Simulation summary

formula, space group, case, method, result
Sr₂IrGa₂, "C2/m, #12", "Gaᵢ (q = 0) defect, 30-atom cell", hybrid DFT (HSE06), density of states within about 0.4 eV of the Fermi level 0.509 states/eV per atom
Ba₂CuO₃, "Immm, #71", -, rev-vdW-DF2, density of states within about 0.4 eV of the Fermi level 0.127 states/eV per atom
La3Zn2Ga, P4/mmm, -, MGGAC, density of states within about 0.4 eV of the Fermi level 0.873 states/eV per atom
Pd₆ZnSi (100), "I4/mmm, #139", 8.1 Å film, hybrid DFT (HSE06), computed band gap 0.00 eV